First-principles data

crystal; symmetry; functional; mean density of states in a window of roughly ±0.4 eV centred on EF [states/eV per atom]; spin polarisation near the Fermi level [%]; max. atomic spin moment ms [μB]
Sc4Co3Ga; P4/mmm; SOGGA11; 0.607; 9.32; 0.558